Simulation summary

Q: What does RPBE on r²SCAN geometries give for In_Cu at the (111) extrinsic stacking fault in cubic Cu (copper) (Fm3̄m) (remark: not checked against measurements)?
A: The segregation energy at the site closest to the fault plane (negative = bound) is -0.039 eV.

Task: estimate the LAK result for a stack of amorphous SiO2 between TaN(001) electrodes with 4.0 more O per nm² (interface 1) (remark: one small model of the interface; the same calculation in HSE06 failed its lab check on electron barriers).
Answer: valence band offset between the electrode Fermi level and the oxide VBM 3.49 eV

Task: estimate the detailed balance with unit sticking on r²SCAN+rVV10//rev-vdW-DF2 result for adsorbed CHCCHCCCHCHO on Ru(101̄1) (remark: the same calculation in rev-vdW-DF2 missed its lab check on binding energies).
Answer: log10(k_des/s⁻¹) at 200 °C -68.6, log10(k_des/s⁻¹) at 300 °C -52.9 and log10(k_des/s⁻¹) at 400 °C -41.8

Q: What does r²SCAN+rVV10 give for the band of the bend of SiH bonded to Ge and two Si (mixed with the bend of SiH bonded to three Si; 3 modes per cell) at the reacting site before the step SiH2Cl2(g) → SiHCl2* + H* (at two bonded surface atoms (bare Ge and bare Ge)) on Si(110) surface with all other sites capped by H (1.3 nm² surface cell)?
A: The intensity-weighted average harmonic wavenumber is 629 cm^-1 and the harmonic wavenumber with deuterium substituted for hydrogen is 471 cm^-1.

Q: What does RPBE + Boltzmann transport give for tetragonal Ni₂Si₂Y (I4/mmm) (remark: the same calculation in r2SCAN missed its lab check)?
A: The ρph along the a axis at 673 K is 48.6 μΩ cm, the ρc(673 K), phonon-limited is 26.7 μΩ cm and the directionally averaged electron-phonon resistivity at 673 K is 38.2 μΩ cm.

Q: What does PBE0-D3(BJ) give for gaseous WMe5?
A: The dipole moment is 1.57 D, the HOMO level is -5.06 eV, the calculated HOMO/LUMO gap, ΔEH-L is 3.84 eV, the ZPVE is 463.4 kJ/mol, the standard entropy S° at 298 K is 453 J/(mol K) and the ω of the strongest IR band (harmonic) is 3082 cm^-1.

Q: What does GGA-PBEsol give for the band of the wag of CH2 bonded to C and N (mixed with the umbrella of CH3 bonded to C; 3 modes per cell) at the reacting site after the step O-H* + Hf(NEtMe)4 → O-Hf(NEtMe)3* + HNEtMe on Ge(100)-(2×1), with one OH and one H on each dimer, and every OH on the same side of the row (1.3 nm² cell) (remark: not checked against measurements; the product may have lower forms; rough, from few k-points)?
A: The per-cell infrared absorption intensity summed over x and y in the surface plane is 5.5 km/mol.

Task: estimate the r²SCAN result for an O atom (bonded to 1 In and 2 Ga; 3.39 Å from the defect) at an O vacancy (charge +2; the missing O was bonded to 2 In and 2 Ga; nearest metals Ga at 2.0 Å, In at 2.4 Å, In at 3.0 Å, Ga at 3.1 Å and In at 3.3 Å) in amorphous In-Ga oxide (In:Ga = 1:5) (remark: such values missed their lab check; a learned potential made the glass; includes a lasting rearrangement of the glass).
Answer: oxygen-17 quadrupolar coupling C_Q 5.61 MHz and quadrupole asymmetry parameter η 0.43

Task: estimate the r²SCAN result for Cl-for-Mo substitution at the (211) twin boundary in C11b MoSi₂ (replacing the least crowded molybdenum atom, one solute atom for every 0.85 nm²) (remark: not checked against measurements).
Answer: energy of the segregated solute minus that of the solute on a substitutional site in bulk MoSi₂ -1.32 eV

Q: What does r²SCAN give for hexagonal InPt₂Y (P6₃/mmc) (r2SCAN-relaxed structure)?
A: The ρ₀λ product along a (constant mean free path approximation) is 12.1 ×10⁻¹⁶ Ω m², the (ρ₀λ)_c, constant mean free path is 17.0 ×10⁻¹⁶ Ω m² and the ρλ (constant λ, from direction-averaged σ) is 13.4 ×10⁻¹⁶ Ω m².

Q: What does BEEF-vdW on rescaled rev-vdW-DF2 geometries give for substitutional W at a site 3.0 Å below the Mo(100) surface (remark: the same calculation in rev-vdW-DF2 missed its lab check on pure metals)?
A: The substitution energy E_sub (W on the Mo site, elemental solid reference states) is 0.00 eV and the energy of segregation from the corresponding site 4.6 Å deep to this site (negative if favorable) is -0.02 eV.

Q: What does B3LYP-D4/C-PCM give for the third transition state in the aqueous cleavage of the Si-Si bond of SiH-Si across the dimer of a nine-atom cage cut from Si(100) and capped with H (a cluster model of silicon) by OH⁻ (3 further explicit waters, etchant at 1 mol/L, associative path; at this point: H transfer)?
A: The internuclear distance of the scissile Si–Si bond to the leaving group is 3.952 Å and the imaginary frequency (absolute value) is 1295 cm^-1.

Task: estimate the LC-ωPBE-D3(BJ)/SMD//B3LYP-D4 result for OH⁻-induced splitting of Ge(OH)₃-SnH₃ (GeSn model cluster) at its Ge–Sn bond under aqueous conditions (plus 3 explicit H2O, etchant conc. 1 M, proceeding associatively) (remark: this method missed its lab check).
Answer: free energy of activation ΔG_act (25 °C, max. rise from reactants or any prior minimum) 82.9 kJ/mol and log10 of the Eyring rate constant per bond (s⁻¹) at 25 °C and 1 M etchant -1.7

Q: What does HSE give for polar orthorhombic (Pca21) Hf₀.₅Zr₀.₅O₂ with Mg on 6.25% of the cation sites and compensating vacancies on 3.12% of the O sites (unstressed, disorder represented by a single Hf₁₅Zr₁₅Mg₂O₆₂ quasirandom cell) (remark: not checked against measurements)?
A: The calculated band gap (counting any defect levels) is 5.4 eV.

Q: What does r²SCAN + Boltzmann transport with a constant mean free path give for ZrB12 (Fm-3m) (r2SCAN structure) (remark: this method missed its lab check)?
A: The ordinary low-field Hall coefficient RH at 295 K (negative for electrons) is -2.30 ×10⁻¹⁰ m³/C.

Task: estimate the r²SCAN + one-dimensional multiphonon theory with HSE06 coupling result for a vacancy of Si in zinc-blende SiGe (F-43m) (an ordered alloy, net spin 1 μB at charge +1 and 0 μB at charge 0) (remark: the spin is unsure; near or past the s-wave limit, so it only shows fast capture; such values missed their lab check badly, and real capture can be far faster).
Answer: σp (direct multiphonon, 300 K, q = 0) 1.2e-14 cm²

Task: estimate the rev-vdW-DF2 result for Ni(Me-amd) adsorbed on Ni/Si-terminated NiSi(111) (Me-amd: N,N'-dimethylacetamidinate).
Answer: net QTAIM charge on the adsorbate -0.80 e, ΔΦ upon adsorption (1 adsorbate per 1.16 nm²) -1.21 eV and highest-frequency harmonic mode of the adsorbate 3072 cm^-1

Task: estimate the LAK on r²SCAN geometries result for a Ga atom (bonded to 4 O; 3.53 Å from the defect) at interstitial H (charge +1; as a hydroxyl; nearest metals Ga at 2.5 Å, In at 2.8 Å, In at 2.9 Å, In at 3.0 Å and In at 3.0 Å) in low-density non-crystalline InGaZnO₄ (mass density 4.75 g/cm³) (remark: such values missed their lab check; a learned potential made the glass; includes a lasting rearrangement of the glass).
Answer: gallium-71 quadrupolar coupling C_Q 25.5 MHz

Q: What does PBEsol ΔSCF on r²SCAN+rVV10 geometries give for an F atom (bonded to Si; one of 2 alike) of intact adsorbed SiF4 on hydroxylated monoclinic HfO2(-111), with 2.3 terminal OH and 2.3 bridging OH per nm² (coverage 0.76 per nm²) (remark: its lab check passed, but had no case like this)?
A: The EB(F 1s) (adsorbate-free surface E_vac = 0, calibrated to one experimental line) is 690.52 eV.

Q: What does r²SCAN on r²SCAN+rVV10 geometries give for a surface C atom (bonded to 3 H, and to Cl of the adsorbate; 1.5 Å above the adsorbate-free surface's top heavy atom) beside reacted Cl2 (split into CH3Cl (with CH3 from the slab, with no bond to the surface) and Cl (on Si)) on α-cristobalite SiO₂(101) surface with 4.9 Si-CH₃ groups per nm² (adsorbate coverage of 0.61 per nm²) (remark: other products may be lower)?
A: The ground-state Bader charge of C is 0.08 e and the Bader charge of C with the core hole (hole charge included) is -0.91 e.

Q: What does ωB97M-V/SMD//B3LYP-D4 give for the intermediate in the aqueous cleavage of the Ga-As bond of Ga(OH)2(H2O)-AsH2 (a cluster model of GaAs) by acid hydrolysis with H3O⁺ (no further explicit waters, etchant at 1 mol/L, hydrolysis; at this point: with the bond whole and no new group other than water on the metal)?
A: The Wiberg bond index (WBI) for the Ga-As bond to the departing group is 0.73, the IAO net charge q(Ga) of the central atom is 1.24 e and the charge of the departing As atom in the intrinsic atomic orbital basis is 0.42 e.

Task: estimate the r²SCAN-D4//ωB97X-D3(BJ) result for the reaction Rh(CO)₃(NO)(g) + e⁻ → Rh(CO)₃⁻(g) + NO(g) (remark: not checked against measurements).
Answer: thermodynamic threshold energy at 0 K -0.58 eV

Q: What does PBE0-D3(BJ)/SMD//B3LYP-D4 give for aqueous In-As scission with HBr as the etching species (In(OH)₂(H₂O)-AsH₂ cluster for InAs) (3 additional explicit water molecules, 1 M preassociated etchant, incoming ligand binds to the metal first) (remark: this method missed its lab check; includes the metal's uptake of water; the metal may hold too few waters)?
A: The G_rel of the product complex (25 °C, reference: infinitely separated reactants) is -12.0 kJ/mol.

Task: estimate the HSE result for NbRuB (Pmma) (r2SCAN structure, axes b < c < a).
Answer: ballistic conductance per unit area across the (001) plane 0.247 ×10¹⁵ S/m², ballistic conductance per unit area across the (100) plane 0.308 ×10¹⁵ S/m², ballistic conductance per unit area across the (010) plane 0.734 ×10¹⁵ S/m², ballistic conductance per unit area across the (110) plane 0.716 ×10¹⁵ S/m², ballistic conductance per unit area across the (101) plane 0.278 ×10¹⁵ S/m² and ballistic conductance per unit area across the (011) plane 0.671 ×10¹⁵ S/m²

Task: estimate the ωB97M-V/SMD//B3LYP-D4 result for the aqueous cleavage of the In-Sb bond of In(OH)2(H2O)-SbH2 (a cluster model of InSb) by H3PO4 (3 further explicit waters, etchant at 1 mol/L, a path on which the metal first binds the new group) (remark: this method missed its lab check; includes the metal's uptake of water; the metal may hold too few waters).
Answer: G_rel of the product complex (25 °C, reference: infinitely separated reactants) 11.8 kJ/mol

Q: What does HSE06 on r²SCAN+rVV10 geometries give for wurtzite Al₀.₇₅Sc₀.₂₅N doped with 4.17% Lu on the cation sites (zero stress, single Al₃₄Sc₁₂Lu₂N₄₈ SQS, lowest-energy unconstrained switching path found, 48 f.u. reversed) (remark: not checked against measurements)?
A: The energy barrier for polarization reversal is 67.7 meV per formula unit.

Q: What does a collision-limit estimate on ωB97M(2)//PBE0-D3(BJ) give for the gas-phase reaction B(CH2SiMe3)Cl2 → BCl2 + CH2SiMe3 (remark: not checked against measurements)?
A: The log₁₀ of the upper-bound high-pressure-limit rate coefficient in s⁻¹ at 200 °C is -30.4, the log₁₀ of the upper-bound high-pressure-limit rate coefficient in s⁻¹ at 300 °C is -21.5 and the log₁₀ of the upper-bound high-pressure-limit rate coefficient in s⁻¹ at 400 °C is -15.3.

Q: What does r²SCAN-D4//ωB97X-D3(BJ) give for the gas-phase dissociative ionization e⁻ + Rh(hfac)(CO)2 → Rh(CO)2 + hfac⁺ (rearranged) + 2 e⁻ (hfac: hexafluoroacetylacetonato) (remark: not checked against measurements)?
A: The thermodynamic threshold energy at 0 K is 14.56 eV.

Q: What does harmonic transition-state theory on optB88-vdW//rev-vdW-DF2 give for *Ta(CH₃)₃Cl₂ + *AlH₂ → *Ta(CH₃)₃Cl + *AlH₂Cl on Al-terminated Al₃Ta(110) (remark: the same calculation in rev-vdW-DF2 missed its lab check on barriers; an adsorbed state has a lower form, perhaps behind a barrier; the path may rise further; only an estimate, as no saddle converged)?
A: The log10 of the site-normalized forward rate constant in s⁻¹ at unit coverages, 200 °C is 9.8, the log10 of the site-normalized forward rate constant in s⁻¹ at unit coverages, 300 °C is 10.0 and the log10 of the site-normalized forward rate constant in s⁻¹ at unit coverages, 400 °C is 10.1.

Task: estimate the HSE06 on r²SCAN geometries result for the (111) ISF in cubic ZnTe (zinc telluride) (F4̄3m) (3% compressive strain normal to the plane, including the work done against the constant normal stress).
Answer: electron potential-energy step across the fault, towards the cation face -0.020 eV

Task: estimate the r²SCAN result for a defect pair of an O self-interstitial and Si on the Hf site (Oᵢ–Si_Hf) in monoclinic ordered Hf₀.₅Zr₀.₅O₂ (Pc) (polar orthorhombic host with alternating hafnium and zirconium (001) planes, -2 charge state, on two oxygen sites, one with 2 Hf neighbors at 2.04–2.13 Å and 1 Zr at 2.17 Å, one with 2 Zr at 2.03–2.16 Å and 1 Hf at 2.13 Å) (remark: such values missed their lab check, which had only other elements; the frozen core may make Hf's shifts 10 to 20% too large).
Answer: initial-state Hf 4f core-level shift ΔEB with respect to the perfect crystal for the atom at 2.3 Å from the defect centre -0.13 eV and initial-state Hf 4f core-level shift ΔEB with respect to the perfect crystal for the atom at 4.6 Å from the defect centre -0.40 eV

Q: What does r²SCAN+rVV10//rev-vdW-DF2 give for the reaction Ti(N(CH3)2)2(NH3)Cl* → Ti(N(CH3)2)2(NH2)Cl* + H* on N/Ti-terminated TiN(100) (remark: the same calculation in rev-vdW-DF2 missed its lab check)?
A: The activation barrier relative to the adsorbed reactant is 0.71 eV.